Crystal	Space group	Functional	Result
Zr-Ti-Zn-In compound ZrTiZnIn	P4mm	r2SCAN meta-GGA	avg. spin mag. moment per Ti (own + induced) 1.23 μB
Ca-Y-Mg compound CaYMg	I4mm	r2SCAN meta-GGA	avg. spin mag. moment per Y (own + induced) 0.51 μB